Simulation summary

[r²SCAN+rVV10] clean Ir(111), surface Ir atom (bonded to H and 9 Ir; level with the adsorbate-free surface's top heavy atom; one of 2 alike) beside reacted SiH2(NHtBu)2 (split into C8H20N2Si (on Ir) and 2 × H (on Ir)), areal coverage of 0.63 per square nanometer (remark: other products may be lower): Ir–H bond length = 1.88 Å, shortest Ir–Ir bond = 2.67 Å, Ir-Ir bond length (max) = 2.76 Å